Calculated properties

Crystal & Functional & Remark & Result \\
\hline
Pt$_{2}$Si (112) [I4/mmm]/Ga$_{2}$AsP (100) [P-4m2] [zincblende (110)] junction & r2SCAN+rVV10 & this method failed a lab check: work of separation & W$_{sep}$ 1.96 J/m^2 \\
Mo (110) coating on CoSi (110) & r2SCAN+rVV10 & - & W$_{sep}$ 4.24 J/m^2; work of adhesion W$_{ad}$ (at most 2γ_metal) 4.24 J/m^2; contact angle (CA) 75 deg; interfacial distance 1.78 Å \\
Fd-3m NdPt2(111) on P21/c La2SiO5(010) & r2SCAN+rVV10 & this method failed a lab check: work of separation & W$_{sep}$ 1.68 J/m^2 \\
I-4 Ni3P(100) on Cmcm ScGe(010) & r2SCAN+rVV10 & - & W$_{sep}$ 3.00 J/m^2; minimum atom–atom distance between film and substrate 2.30 Å; V$_{CPD}$ 1.93 eV \\
Ti$_{2}$Se (010) [Pnnm]/Mo (110) [Im-3m] junction & r2SCAN+rVV10 & - & W$_{sep}$ 3.80 J/m^2; minimum atom–atom distance between film and substrate 2.45 Å; V$_{CPD}$ -0.97 eV \\
CuAl$_{2}$ (110) [I4/mcm]/Nb$_{2}$O$_{5}$ (100) [C2/c] junction & r2SCAN+rVV10 & this method failed a lab check: work of separation & W$_{sep}$ 2.06 J/m^2 \\
cubic rhodium(111)/hexagonal barium nickelate (10-10) stack & r2SCAN+rVV10 & this method failed a lab check: work of separation & W$_{sep}$ 1.04 J/m^2 \\
ScCl$_{3}$ (0001) [R-3]/BaMg$_{2}$Sb$_{2}$ (0001) [P-3m1] junction & r2SCAN+rVV10 & - & W$_{sep}$ 0.22 J/m^2; minimum atom–atom distance between film and substrate 2.82 Å; interface dipole Δ 0.16 eV \\
SrWO$_{4}$ (001) [I4$_{1}$/a]/BaSrTi$_{2}$O$_{6}$ (110) [I4mm] [perovskite (100)] junction & r2SCAN+rVV10 & - & W$_{sep}$ 1.25 J/m^2; minimum atom–atom distance between film and substrate 2.16 Å; interface dipole Δ -0.86 eV \\
PtCoO$_{2}$ (01-12) [R-3m]/AuBr (001) [P4$_{2}$/ncm] junction & r2SCAN+rVV10 & this method failed a lab check: work of separation & W$_{sep}$ 0.38 J/m^2 \\
Fm-3m Ir2P(110) on Pbca ZnAs(010) & r2SCAN+rVV10 & this method failed a lab check: work of separation & W$_{sep}$ 2.20 J/m^2 \\
BaSb$_{2}$O$_{6}$ (11-20) [P-31m]/La$_{4}$Ti$_{3}$O$_{12}$ (0001) [R-3] junction & r2SCAN+rVV10 & - & W$_{sep}$ 1.37 J/m^2; minimum atom–atom distance between film and substrate 2.04 Å; interface dipole Δ 2.03 eV \\
Pm-3m TlCl(110) on P21/c La2SiO5(010) & r2SCAN+rVV10 & - & W$_{sep}$ 0.79 J/m^2; minimum atom–atom distance between film and substrate 2.42 Å; interface dipole Δ 0.30 eV \\
Nb$_{3}$B$_{2}$ (100) [P4/mbm]/TiN (100) [Fm-3m] junction & r2SCAN+rVV10 & - & W$_{sep}$ 2.54 J/m^2; minimum atom–atom distance between film and substrate 2.19 Å; V$_{CPD}$ 0.70 eV \\
TaB$_{2}$ (10-12) [P6/mmm]/Cu$_{2}$CdGeTe$_{4}$ (001) [I-42m] junction & r2SCAN+rVV10 & this method failed a lab check: work of separation & W$_{sep}$ 2.09 J/m^2 \\
Ta$_{4}$N$_{5}$ (001) [I4/m]/MnTe (11-20) [P6$_{3}$/mmc] junction & r2SCAN+rVV10 & this method failed a lab check: work of separation & W$_{sep}$ 0.98 J/m^2 \\